| Compound | Case | Functional | Remark | min E_seg vs. substitutional solute in bulk Rh (E_seg < 0: segregation favored) [eV] |
|---|---|---|---|---|
| F segregated at the Σ5 (310)[001] symmetric tilt grain boundary in fcc Rh | one solute per 0.91 nm² of boundary area | RPBE | the same calculation in r2SCAN missed its lab check | -1.33 |